Simulation summary

tetragonal ordered Cs0.25K0.25Rb0.5LiTe in I4mm, #107 (+1.5% (001) biaxial strain, out-of-plane dimension fixed) was studied in GGA-PBEsol (remark: without LO-TO splitting), where its highest zone-center phonon frequency equals 311 cm⁻¹.